dehydrated a-SiO2 (strained, exposed Si sites, 1.4 free OH nm⁻²), C atom (bonded to 2 H and 2 C; C-C 1.52 to 1.54 Å) of intact adsorbed (benzene)(1,3-cyclohexadiene)ruthenium, areal coverage of 0.69 per square nanometer by HSE06 ΔSCF on r2SCAN+rVV10 geometries (remark: its lab check passed, but had no case like this; one small patch, and a learned potential made the glass; the surface is metastable, as it has a lower form) → C 1s binding energy (referenced to the vacuum level of the adsorbate-free surface, calibrated to one measured line) 290.87 eV